optB88-vdW//rev-vdW-DF2 gives the reaction Ru(dmbd)(CO)3* → Ru(CH3C(CH)C(CH2)CH3)(CO)3* + H* on Ru(0001) precovered with 7.5 NH per nm² (1.59 nm² cell, dmbd: 2,3-dimethylbutadiene) (remark: the same calculation in rev-vdW-DF2 missed its lab check on clean surfaces' barriers) a transition-state energy relative to the adsorbed reactant of 1.05 eV and an energy of the activated complex relative to the reactant in the gas phase of -1.70 eV. optB88-vdW//rev-vdW-DF2 predicts that detachment of CH3NCH2 from surface-bound Mo(CH3NCH2), with both CH3NCH2 and Mo staying adsorbed, on Mo(110) (remark: the same calculation in rev-vdW-DF2 missed its lab check) has a transition-state energy relative to the adsorbed reactant of 0.45 eV.